- Fe1 In1 Y1 in #12: PBEsol volume 20 Å³/atom
- Co1 Ni3 O8 Sr1 in #166: HSE06 net moment 0.1 μB/atom
- Nb3MoSi2 in Fmm2: TM density of states within about 0.2 eV of the Fermi level 0.852 states/eV per atom
- Cu1 Fe2 Ni9 in #123: PET-OMat-S (machine-learned potential) (remark: without LO-TO splitting) top optical phonon 284 cm-1
- Ir5Ni in P4/mmm: r²SCAN+rVV10 density of states within about 0.2 eV of the Fermi level 0.946 states/eV per atom
- Fe3 La1 O9 Sr2 in #164: TM density of states within about 0.4 eV of the Fermi level 0.328 states/eV per atom, spin polarisation near the Fermi level -45.20 %, largest spin moment on one atom 2.896 μB; vs experiment: Fe3 La1 O9 Sr2 (phase not stated): ordered moment 2.8 μB (for Fe, Fe5+ site, charge-ordered state, approximate, neutron diffraction)
- alpha-tellurium(IV) oxide, (001) in-plane biaxial strain of +1%: SCAN+rVV10 onset of strong absorption (10 per μm) 3.552 eV, reflectance at 589 nm 18.47 %, refractive index at 589 nm 2.507, extinction coefficient at 589 nm 0.000, refractive index at 193 nm 1.860, extinction coefficient at 193 nm 1.463; vs experiment: unstrained TeO2 (P41212): refractive index 2.26 (at 633 nm)
- GeSi5 in P-3m1, +1% uniaxial strain along [0001]: HSE06@PBE calculated smallest direct gap 1.788 eV
- Fe1 Pd2 Zr1 in #139: r2SCAN elastic constant C12 144.9 GPa, elastic constant C13 124.9 GPa, elastic constant C33 263.8 GPa, elastic constant C44 79.11 GPa, largest spin moment on one atom 2.988 μB, Poisson's ratio (Hill average) 0.328
- Ag1 Ba1 Co1 Na1 O8 V2 in #156: PET-OMat-S (machine-learned potential) elastic constant C44 12.59 GPa, Poisson's ratio (Hill average) 0.397, longitudinal speed of sound in a polycrystal 4.583 km/s, transverse speed of sound in a polycrystal 1.896 km/s, elastic Debye temperature 263.6 K
- GaB3N2P2, sheet, +2% uniaxial strain in its plane, at right angles to a shortest lattice vector, other dimensions held: HSE06 mean distance to the nearest neighbour 1.619 Å, height between the outermost atoms 3.319 Å, shortest distance from N to its first shell of neighbours 1.377 Å, longest distance from N to its first shell of neighbours 1.429 Å
- ST12 germanium, (100) in-plane biaxial strain of +1.5%: LDA onset of strong absorption (10 per μm) 0.993 eV, reflectance at 589 nm 65.09 %, refractive index at 589 nm 5.739, extinction coefficient at 589 nm 4.510, refractive index at 193 nm 0.764, extinction coefficient at 193 nm 2.495; vs experiment: unstrained Ge (Fd-3m): refractive index 4 (rounded)